According to r2SCAN, Hf5ZnB8 (space group P-6m2) has a volume of 11.3 Å3/atom.
According to r2SCAN, B3Lu (space group Pmc2_1) has a volume of 10.4 Å3/atom.
According to r2SCAN, Be2PtTi2 (space group P4/mbm) has a volume of 12.6 Å3/atom.
According to r2SCAN, Pr3Ir7Ga2 (space group R-3m) has a volume of 18.1 Å3/atom.